Simulation summary

[CCSD(T)//ωB97X-D3(BJ)] the gas-phase dissociative ionization e⁻ + SiF3(StBu) → SiF2(StBu)⁺ + F + 2 e⁻ (remark: not checked against measurements): thermochemical threshold energy at 0 K = 14.08 eV
[CCSD(T)//ωB97X-D3(BJ)] gas-phase dissociative ionization e⁻ + PMe2(OiPr) → PMe2⁺ + OiPr + 2 e⁻ (remark: not checked against measurements): thermochemical threshold energy at 0 K = 11.69 eV